Simulation summary

A surface Ge atom (bonded to 2 Ge, and to O of the adsorbate; 0.8 Å below the adsorbate-free surface's top heavy atom) beside adsorbed atomic O on clean Ge(100)-p(2×2) with buckled dimers (coverage 0.78 per nm²) was studied in r2SCAN ΔSCF on r2SCAN+rVV10 geometries (remark: a 3p hole stands in for the 3d one; a bond of the surface opens), where its initial-state contribution to the Ge 3d5/2 core-level shift relative to the substrate peak equals 0.68 eV.